First-principles data

Compound, Space group, System, Method, Energy relative to the unstrained cell [meV/atom], "Uniaxial stress, positive in tension [GPa]"
Hg₂ClI, "I4mm, no. 107", +1% uniaxial strain along [110], LDA, 0.361, 0.391